DFT (PBEsol) run on YAgS2 (C2/m) finished: transverse speed of sound in a polycrystal = 2.150 km/s, elastic Debye temperature = 255.2 K
r2SCAN meta-GGA run on rhombohedral Sc₄PtCo₂Ga (R3̄m, No. 166) finished: transverse speed of sound in a polycrystal = 3.057 km/s, elastic Debye temperature = 392.7 K
DFT (PBEsol) run on tetragonal Fe₄Co₅ (I4/mmm, No. 139) finished: transverse speed of sound in a polycrystal = 3.436 km/s, elastic Debye temperature = 515.2 K
DFT (PBEsol) run on monoclinic IrTaO₄ (P2/c, No. 13) finished: transverse speed of sound in a polycrystal = 2.616 km/s, elastic Debye temperature = 394.3 K
DFT (PBEsol) run on Na2Ge4O9 (Pca21) finished: transverse speed of sound in a polycrystal = 2.652 km/s, elastic Debye temperature = 382.9 K
r2SCAN meta-GGA run on tetragonal UPSe (P4/nmm, No. 129) finished: transverse speed of sound in a polycrystal = 2.398 km/s, elastic Debye temperature = 283.9 K
DFT (PBEsol) run on Fe6PtPdNi2 (P4mm) finished: transverse speed of sound in a polycrystal = 2.840 km/s, elastic Debye temperature = 413.6 K
DFT (PBEsol) run on rhombohedral Sr₂AgO₂I (R3̄m, No. 166) finished: transverse speed of sound in a polycrystal = 1.905 km/s, elastic Debye temperature = 220.0 K
PET-MAD-S 1.6 (machine-learned potential) run on orthorhombic Cu₂HgGeSe₃Te (Amm2, No. 38) finished: transverse speed of sound in a polycrystal = 1.831 km/s, elastic Debye temperature = 210.2 K
r2SCAN meta-GGA run on CrFe5Al2 (I4/mmm) (remark: doubtful: it relaxed to a cell whose proportions differ from the given one's by over 8%) finished: transverse speed of sound in a polycrystal = 3.152 km/s, elastic Debye temperature = 455.3 K
DFT (PBEsol) run on rhombohedral MoNi₄ (R3̄m, No. 166) finished: transverse speed of sound in a polycrystal = 2.789 km/s, elastic Debye temperature = 413.1 K
SevenNet-0 (machine-learned potential) run on Li2C2N2SeS (P1), P1 order with 67% unlike pairs finished: transverse speed of sound in a polycrystal = 1.476 km/s, elastic Debye temperature = 174.5 K
r2SCAN meta-GGA run on trigonal In₃AlGa₂P₃Sb₃ (P31m, No. 157) finished: transverse speed of sound in a polycrystal = 2.602 km/s, elastic Debye temperature = 286.2 K
DFT (PBEsol) run on orthorhombic B₃AlSb₃As (Pmm2, No. 25) finished: transverse speed of sound in a polycrystal = 3.384 km/s, elastic Debye temperature = 416.4 K
r2SCAN meta-GGA run on Ni8Cd (I4/mmm) finished: transverse speed of sound in a polycrystal = 2.952 km/s, elastic Debye temperature = 436.2 K
DFT (PBEsol) run on Ca2AgBiSe4 (P2/m) finished: transverse speed of sound in a polycrystal = 2.084 km/s, elastic Debye temperature = 237.4 K
DFT (PBEsol) run on rhombohedral W₂Co₃Cu (R3̄m, No. 166) finished: transverse speed of sound in a polycrystal = 3.165 km/s, elastic Debye temperature = 461.4 K
DFT (PBEsol) run on tetragonal Mg₂GdCu (I4/mmm, No. 139), at the lattice parameters of Mg₂GdAg finished: transverse speed of sound in a polycrystal = 1.457 km/s, elastic Debye temperature = 176.3 K
SevenNet-0 (machine-learned potential) run on Mn2IrCo2CuAl2 (Fmm2) finished: transverse speed of sound in a polycrystal = 1.782 km/s, elastic Debye temperature = 257.6 K
r2SCAN meta-GGA run on hexagonal Co₄PtNi (P6̄m2, No. 187) finished: transverse speed of sound in a polycrystal = 3.107 km/s, elastic Debye temperature = 454.1 K
DFT (PBEsol) run on orthorhombic ordered Cd₂Se₀.₅S₀.₅Po (Ama2, No. 40) finished: transverse speed of sound in a polycrystal = 1.387 km/s, elastic Debye temperature = 147.6 K
DFT (PBEsol) run on orthorhombic Ta₂Ag (Fmmm, No. 69), at the lattice parameters of Ta₂Zn finished: transverse speed of sound in a polycrystal = 2.096 km/s, elastic Debye temperature = 275.9 K
r2SCAN meta-GGA run on orthorhombic LiSb₃O₄Br₂ (Amm2, No. 38) finished: transverse speed of sound in a polycrystal = 2.248 km/s, elastic Debye temperature = 286.3 K
r2SCAN meta-GGA run on tetragonal CrPt₂Ag (P4/mmm, No. 123) finished: transverse speed of sound in a polycrystal = 2.226 km/s, elastic Debye temperature = 299.4 K